Calculated properties

Crystal; System; Method; Remark; Result
beta-silicon carbide; interstitial Au atom, with the pure elements as reservoirs; HSE06 hybrid DFT; "a lower state may be missing; the guest may have taken a host atom's site; not checked against measurements"; defect formation energy at the valence band maximum (q = +2) 7.59 eV
Ge(100)-(2×1), with one SH and one H on each dimer, and every SH on the same side of the row; band of the Ge-H stretch of GeH bonded to three Ge (one mode per cell) at the reacting site after the step S-H* + MoO2Cl2 → S-MoO2Cl* + HCl, 1.3 nm² cell; rev-vdW-DF2; the product may have lower forms; harm. freq. 1985 cm^-1
gas-phase ligand exchange Zr(N(CH3)2)4 + BH3 → ZrH(N(CH3)2)3 + BH2N(CH3)2; -; r²SCAN-D4//ωB97X-D3(BJ); "not checked against measurements; a lower saddle may exist"; ΔHTS (298 K, singlet, step 2 of 2, vs. separated reactants) -87.9 kJ/mol
Si40O70 model of amorphous SiOₓ with x = 1.75; one He atom, at one cell's bottleneck, in a ring of 8 Si and 8 O atoms, centred 2.39 Å from the nearest atom of the undisturbed glass, closest contact He to O 2.48 Å; transition-state theory on r²SCAN+rVV10; "not checked against measurements; the glass is a bond-switching model; uncertain by an order of magnitude or more; a real film may be far more permeable"; "base-10 logarithm of the gas permeability of that cell in mol/(m·s·Pa) at 25 °C in the dilute limit -14.4; base-10 logarithm of the gas permeability of that cell in mol/(m·s·Pa) at 200 °C in the dilute limit -13.8; base-10 logarithm of the gas permeability of that cell in mol/(m·s·Pa) at 400 °C in the dilute limit -13.5; base-10 logarithm of the gas permeability of that cell in mol/(m·s·Pa) at 900 °C in the dilute limit -13.1"
single Cl_ad on bare, dimerized Si(100) (buckled, p(2×2)); -; r²SCAN+rVV10; -; "shortest distance to an Si atom at the most stable adsorption site 2.08 Å; adsorption height at the most stable site, measured from the clean surface's topmost atom 1.63 Å; atoms-in-molecules (AIM) charge at the lowest-energy site -0.78 e; abs(ms) of the adatom from Hirshfeld partitioning, lowest-energy adsorption site 0.00 Bohr magnetons"
zero-bias MIM junction of FE Hf0.5Zr0.5O2(111) (Pca2_1) with Re(0001) on both sides; 6 cation planes thick, ordered alloy, hcp Re strained to fit the film, abrupt single-domain model, polarization counted from cubic fluorite; RPBE on r²SCAN+rVV10 geometries; "the same calculation in r2SCAN+rVV10 missed its lab check; includes any change in the interface's bonding"; n-type Schottky barrier for P away from the electrode relative to P toward it -0.15 eV
low-cristobalite SiO2(101) (single-silanol coverage: 4.9 nm⁻²); band of the umbrella of CH3 bonded to Si (3 modes per cell) at the reacting site before the step O-SiMe3* + [AlMe2(OiPr)]2 → O-Al2Me3(OiPr)2* + SiMe4 (earlier: SiMe3(NMe2) binds at O-H and loses NMe2 as HNMe2), 1.6 nm² cell; rev-vdW-DF2; not checked against measurements; integrated IR absorption intensity per cell, polarised along the surface normal 17 km/mol
amorphous In-Ga-Zn oxide (In:Ga:Zn = 3:1:1); "In atom (neighbours O at 2.11, 2.12, 2.15 and 2.16 Å; nearest metal Zn at 3.27 Å; 2.12 Å from the defect) with the most spin in its sphere at an O vacancy holding one H (charge 0; as H on metal; the missing O was bonded to 3 In; nearest metals In at 2.0 Å, In at 2.1 Å, In at 2.1 Å, Ga at 3.5 Å and In at 3.8 Å)"; r2SCAN meta-GGA; "a learned potential made the glass; it may ionize in a larger cell; this form is never the stable one in HSE06"; "s-orbital spin population in the atom's PAW sphere 0.141 electrons; spin-up minus spin-down p occupancy of the atom's PAW sphere 0.068 electrons; on-site d spin population (PAW sphere) 0.007 electrons"